Calculated properties

1. orthorhombic As$_2$IrRuSc (space group F222): SevenNet-0 (machine-learned potential) ΔH$_{mix}$ relative to ScRu$_2$As$_2$ (I4/mmm) and ScIr$_2$As$_2$ (I4/mmm) -10.95 meV per atom